DFT results

Calculations on calcium incorporated on the yttrium sublattice (CaY) in cubic Co<sub>4</sub>HfY in F-43m, cubic (1 in 4) with PBEsol yield a ΔE<sub>sub</sub> of 1.15 eV.
Calculations on Hf6MnVN2 in Amm2 with BEEF-vdW (remark: doubtful: it includes the strain energy of another functional's geometry) yield an E<sub>form</sub> of -0.67 eV per atom.
Calculations on a (110)-oriented surface of orthorhombic Mg<sub>2</sub>O<sub>3</sub>Zn in Cmc2<sub>1</sub>, orthorhombic (9.8 Å film) with LDA yield a VBM depth below vacuum of 6.13 eV.
With r2SCAN+rVV10, we obtain for MnAsS4 in C2/m an atomic volume of 19.2 A^3/atom.
With HSE06, we obtain for a (100)-oriented surface of tetragonal CsH<sub>4</sub>KPd in I-4m2, tetragonal (9.1 Å film) an electron affinity χ of 1.48 eV.
With PBEsol, we obtain for a (001)-oriented surface of rock-salt SeY in Fm-3m, cubic (5.7 Å film) an electronic density of states near the Fermi level (within about 0.2 eV) of 0.403 states/eV per atom.
Calculations on monoclinic Mo<sub>2</sub>N<sub>6</sub>TiZr<sub>3</sub> in C2/m, monoclinic with PBEsol yield an electronic density of states near the Fermi level (within about 0.4 eV) of 0.423 states/eV per atom, a Voigt–Reuss–Hill shear modulus of 152.1 GPa, a Young's modulus (Voigt–Reuss–Hill average) of 384.7 GPa, a Poisson's ratio (Voigt–Reuss–Hill average) of 0.265, a longitudinal sound velocity v<sub>l</sub> (polycrystalline) of 7.961 km/s and a S-wave velocity of the polycrystalline material of 4.501 km/s.
With r2SCAN, we obtain for a (101)-oriented surface of tetragonal Cu<sub>2</sub>MoTi<sub>3</sub> in P4/mmm, tetragonal (11.8 Å film) an average nearest-neighbour interatomic distance of 2.590 angstrom, a z<sub>max</sub> − z<sub>min</sub> of the slab's atomic positions of 10.61 angstrom and a minimum interatomic distance of 2.501 angstrom.
Calculations on monoclinic CaCr<sub>2</sub>O<sub>8</sub>Sr in C2/m, monoclinic with rVV10 (remark: doubtful: it includes the strain energy of another functional's geometry) yield an enthalpy of mixing ΔH<sub>mix</sub> from the Imma end members CaCrO<sub>4</sub> and SrCrO<sub>4</sub> of -0.161 meV atom⁻¹.
With r2SCAN+D3(BJ)-ATM+SOC, we obtain for Nb substituting for Ru in B2 TiRu in Pm-3m (1 in 16) (remark: doubtful: it includes the strain energy of another functional's geometry) a ΔE<sub>sub</sub> of 2.15 eV.
Calculations on rhombohedral AlIn<sub>6</sub>P<sub>7</sub> in R3m, rhombohedral with LDA (remark: doubtful: it includes the strain energy of another functional's geometry) yield an E<sub>form</sub> of -0.25 eV per atom.
With r2SCAN, we obtain for Ni substituting for Pb in rock-salt PbSe in Fm-3m (1 in 16) a ΔE<sub>sub</sub> of 1.78 eV.
With r2SCAN+D3(BJ), we obtain for a sheet of NbCoTe2 in P3m1 (1 layer) a cleaving energy of 0.49 J m-2.
With optB88-vdW, we obtain for cubic Li<sub>8</sub>OS<sub>3</sub> in Pm-3m, cubic an atomic volume of 13.9 A^3/atom.
Calculations on a (010)-oriented surface of monoclinic Bi<sub>2</sub>GeSe<sub>5</sub>Sn in Cm, monoclinic (8.7 Å film) with HSE06 yield a γ<sub>surf</sub> of 0.20 J m-2.
Calculations on a (010)-oriented surface of monoclinic Ge<sub>4</sub>Ru<sub>2</sub>Y<sub>3</sub> in C2/m, monoclinic (8.6 Å film) with PBEsol yield an electronic density of states near the Fermi level (within about 0.2 eV) of 0.692 states/eV per atom.
Calculations on the (100) surface of PdCuIn4 in I422 (6.6 Å film) with r2SCAN (remark: doubtful) yield an electronic density of states near the Fermi level (within about 0.2 eV) of 0.425 states/eV per atom.
Calculations on a (110)-oriented surface of cubic AsFrK<sub>2</sub> in Fm-3m, cubic (11.7 Å film) with r2SCAN yield an average nearest-neighbour interatomic distance of 3.455 angstrom, a z<sub>max</sub> − z<sub>min</sub> of the slab's atomic positions of 10.08 angstrom and a minimum interatomic distance of 3.275 angstrom.
With r2SCAN, we obtain for a (110)-oriented surface of tetragonal Mo<sub>2</sub>NbTa in P4/mmm, tetragonal (4.5 Å film) a γ<sub>surf</sub> of 2.86 J m-2.
Calculations on palladium at a substitutional site (PdTa) in bcc Ta (1 in 32) with r2SCAN (remark: doubtful) yield a ΔE<sub>sub</sub> of -0.60 eV.
With CHGNet 0.3.0 (machine-learned potential), we obtain for rhombohedral F<sub>3</sub>Li<sub>2</sub>MoNaO<sub>3</sub> in R3, rhombohedral an atomic volume of 11.9 A^3/atom.
Calculations on the (100) surface of KO3I in P21/m (8.3 Å film) with HSE06 yield a VBM depth below vacuum of 7.16 eV.
Calculations on tellurium incorporated on the selenium sublattice (TeSe) (4-fold site) in orthorhombic Sb<sub>2</sub>Se<sub>4</sub>Sr in Fdd2, orthorhombic (1 in 16) with r2SCAN yield an a-axis length of 13.06 angstrom, a lattice parameter b of 13.79 angstrom, a cell length c of 9.264 angstrom, a mean dopant–neighbour distance over the 2 closest atoms of 2.930 angstrom and a per-atom volume change ΔV/V<sub>0</sub> of 1.780 %.
With OFR2, we obtain for tetragonal Ag<sub>2</sub>AuSn in P4/mmm, tetragonal an electronic density of states near the Fermi level (within about 0.4 eV) of 0.312 states/eV per atom.